Simulation summary

HSE predicts that C1 N1 Nb1 Ti1 (0 0 1) (C2/m, no. 12) (15.5 Å thick layer) has a theoretical E_gap of 0.00 eV.
HSE gives a (10-10) film of La3Bi2Se (about 12 Å thick (on the ordered crystal's own axes), with Sb for the outermost Bi) a theoretical E_gap of 0.00 eV.
HSE predicts that cubic SrTiO₃ has a theoretical E_gap of 3.34 eV. Experimentally, it has a band gap of 3.2 eV (bulk).
HISS predicts that Co1 U1 (I2₁3, no. 199) has a theoretical E_gap of 0.38 eV.
HSE12s gives a (010)-oriented slab of Cr2 V3 W3 (approximately 8 Å in thickness, {110}-oriented with respect to the parent tetragonal axes) a theoretical E_gap of 0.00 eV.
HSE gives Al3 Cd2 In1 O8 (R-3m, no. 166) a theoretical E_gap of 3.58 eV.
HSE predicts that I5 K1 Rb4 (0 0 1) (I4/mmm, no. 139) (18.1 Å thick layer) has a theoretical E_gap of 4.82 eV.
HSE gives Ce1 Ni1 Si4 (Cmcm, no. 63) a theoretical E_gap of 0.00 eV.